Computed values

We ran r2SCAN on PBEsol geometries on randomly placed Ar atoms on Ta sites in Ta [Im-3m] (3.0 per 100 lattice sites) (remark: many defects may have changed form on relaxing) and found that its approx. Ta share of PDOS(EF) is 100 % and its approx. Ar share of PDOS(EF) is 0.0 %.
When hafnium atoms randomly occupying aluminum lattice sites in nickel monoaluminide (NiAl) [Pm-3m, #221] (11.8 defects per 100 lattice sites, i.e. 24% of the Al sublattice) is calculated with r2SCAN on PBEsol geometries (remark: not fully relaxed), the approx. Ni share of PDOS(EF) is 79 %, the approx. Al share of PDOS(EF) is 5 % and the approx. Hf share of PDOS(EF) is 16 %.